Simulation summary

Ag2Al3 (R-3m, no. 166) by DFT (r2SCAN) -> interband part of Im ε(ω) at a photon energy of 0.5 eV 128, interband part of Im ε(ω) at a photon energy of 0.75 eV 103, interband part of Im ε(ω) at a photon energy of 1 eV 71, interband part of Im ε(ω) at a photon energy of 1.25 eV 41, interband part of Im ε(ω) at a photon energy of 1.5 eV 31, interband part of Im ε(ω) at a photon energy of 2 eV 21
Nb2V2GeSi (P4mm, no. 99) by DFT (r2SCAN) -> interband part of Im ε(ω) at a photon energy of 0.5 eV 114, interband part of Im ε(ω) at a photon energy of 0.75 eV 54, interband part of Im ε(ω) at a photon energy of 1 eV 32, interband part of Im ε(ω) at a photon energy of 1.25 eV 27, interband part of Im ε(ω) at a photon energy of 1.5 eV 24, interband part of Im ε(ω) at a photon energy of 2 eV 25
Sc3AuN (Imma, no. 74) by DFT (r2SCAN) -> interband part of Im ε(ω) at a photon energy of 0.5 eV 21, interband part of Im ε(ω) at a photon energy of 0.75 eV 15, interband part of Im ε(ω) at a photon energy of 1 eV 16, interband part of Im ε(ω) at a photon energy of 1.25 eV 15, interband part of Im ε(ω) at a photon energy of 1.5 eV 13, interband part of Im ε(ω) at a photon energy of 2 eV 11
NiPd4Ag2 (Cmmm) by DFT (r2SCAN) -> interband part of Im ε(ω) at a photon energy of 3 eV 8.9, interband part of Im ε(ω) at a photon energy of 5 eV 4.6
BaMgIrSi (P4/nmm, no. 129) by DFT (r2SCAN) -> interband part of Im ε(ω) at a photon energy of 0.5 eV 31, interband part of Im ε(ω) at a photon energy of 0.75 eV 24, interband part of Im ε(ω) at a photon energy of 1 eV 26, interband part of Im ε(ω) at a photon energy of 1.25 eV 21, interband part of Im ε(ω) at a photon energy of 1.5 eV 14, interband part of Im ε(ω) at a photon energy of 2 eV 8.6
Au8Sn2Ge (C2/m, no. 12) by DFT (r2SCAN) -> interband part of Im ε(ω) at a photon energy of 0.5 eV 136, interband part of Im ε(ω) at a photon energy of 0.75 eV 75, interband part of Im ε(ω) at a photon energy of 1 eV 50, interband part of Im ε(ω) at a photon energy of 1.25 eV 39, interband part of Im ε(ω) at a photon energy of 1.5 eV 29, interband part of Im ε(ω) at a photon energy of 2 eV 16
Sr2MgGa (P4/mmm, no. 123) by DFT (r2SCAN) -> interband part of Im ε(ω) at a photon energy of 0.5 eV 68, interband part of Im ε(ω) at a photon energy of 0.75 eV 53, interband part of Im ε(ω) at a photon energy of 1 eV 25, interband part of Im ε(ω) at a photon energy of 1.25 eV 13, interband part of Im ε(ω) at a photon energy of 1.5 eV 12, interband part of Im ε(ω) at a photon energy of 2 eV 11
PdPtZnGa (F-43m, no. 216) by DFT (r2SCAN) -> interband part of Im ε(ω) at a photon energy of 0.5 eV 44, interband part of Im ε(ω) at a photon energy of 0.75 eV 13, interband part of Im ε(ω) at a photon energy of 1 eV 5.2, interband part of Im ε(ω) at a photon energy of 1.25 eV 3.1, interband part of Im ε(ω) at a photon energy of 1.5 eV 2.9, interband part of Im ε(ω) at a photon energy of 2 eV 4.7
La4SbTe7 (P-4m2) by r²SCAN+rVV10 -> interband part of Im ε(ω) at a photon energy of 3 eV 9.7, interband part of Im ε(ω) at a photon energy of 5 eV 11
TmRu4B4 (I41/acd) by DFT (r2SCAN) -> interband part of Im ε(ω) at a photon energy of 3 eV 18, interband part of Im ε(ω) at a photon energy of 5 eV 8.5
Yb2CdSb2 (Cmc2_1, no. 36) by r²SCAN+rVV10 -> interband part of Im ε(ω) at a photon energy of 0.5 eV 13, interband part of Im ε(ω) at a photon energy of 0.75 eV 13, interband part of Im ε(ω) at a photon energy of 1 eV 11, interband part of Im ε(ω) at a photon energy of 1.25 eV 10, interband part of Im ε(ω) at a photon energy of 1.5 eV 7.6, interband part of Im ε(ω) at a photon energy of 2 eV 5.8
Ir2PdZn4 (I4/mmm) by DFT (r2SCAN) -> interband part of Im ε(ω) at a photon energy of 0.5 eV 35, interband part of Im ε(ω) at a photon energy of 0.75 eV 31, interband part of Im ε(ω) at a photon energy of 1 eV 46, interband part of Im ε(ω) at a photon energy of 1.25 eV 31, interband part of Im ε(ω) at a photon energy of 1.5 eV 19, interband part of Im ε(ω) at a photon energy of 2 eV 15